First-principles data

trigonal ordered Al0.5In0.5GaO3 (space group P-3m1), ε_biax = -1.5% in the (10-10) plane; DFT (PBE); strain energy 3.901 meV atom⁻¹; mean biaxial stress (tension positive) -3.645 GPa
orthorhombic ordered In0.5Ga0.5P0.5As0.5 (space group Pmn21), ε_biax = +2% in the (001) plane; PET-MAD-S 1.6+D3(BJ) (machine-learned potential); strain energy 5.444 meV atom⁻¹; mean biaxial stress (tension positive) 1.800 GPa
hexagonal Cr3Co3Ir2 (space group P-6m2), ε_biax = +1.6% in the (0001) plane; PET-MAD-S 1.6 (machine-learned potential); strain energy 7.217 meV atom⁻¹; mean biaxial stress (tension positive) 5.900 GPa
hexagonal NiFe (space group P-6m2), ε_[1-100] = -0.8%, uniaxial; SevenNet-l3i5 (machine-learned potential); strain energy 0.219 meV atom⁻¹; uniaxial tensile stress (negative in compression) -0.769 GPa
tetragonal MoGeSi (space group I4mm), ε_biax = +1.5% in the (001) plane; PET-OMAD-S (machine-learned potential); strain energy 7.651 meV atom⁻¹; mean biaxial stress (tension positive) 5.710 GPa
orthorhombic CaPb2Zr3O9 (space group Amm2), ε_[010] = +1%, uniaxial; DFT (PBEsol); strain energy 0.782 meV atom⁻¹; uniaxial tensile stress (negative in compression) 1.802 GPa
rhombohedral ordered BiSbSe1.5Te1.5 (space group R3m), ε_[11-20] = -1%, uniaxial; PBE+D3(BJ); strain energy 0.557 meV atom⁻¹; uniaxial tensile stress (negative in compression) -0.594 GPa
monoclinic ordered In0.875Al0.125N (space group Pm), ε_biax = +0.5% in the (001) plane; GFN1-xTB (tight binding); strain energy 0.365 meV atom⁻¹; mean biaxial stress (tension positive) 0.686 GPa